PET-OMAD-S (machine-learned potential) gives HfZrO4 (C2/m) (C2/m order with 75% unlike pairs) a total energy with respect to the C2/m configuration with 25% unlike-atom pairs of -0.858 meV atom⁻¹.

DFT-PBEsol gives HfTiO₄ (#12) (ordering with C2/m symmetry, 75% of pairs unlike) (remark: doubtful: it includes the strain energy of another functional's geometry) a total energy with respect to the C2/m configuration with 25% unlike-atom pairs of -18.16 meV atom⁻¹.